First-principles data

O interstitial defect in amorphous InGaZnO4, cooling rate = 3 K/ps, at a site where it rests at charge 0 as a peroxide ion, with O bonded to Ga at 2.06 Å, In at 2.37 Å, In at 2.44 Å, and O bonded to Ga at 1.86 Å, In at 2.44 Å / HISS (remark: a learned potential made the glass; not checked against measurements, and a related check on crystals missed; a single hole may be bound too weakly; one site in one model; includes a lasting rearrangement of the glass) / correlation energy U -0.92 eV